First-principles data

compound; space group; method; volume per atom [A^3/atom]
monoclinic Fe3NiLi2F12; P2; HSE; 11.2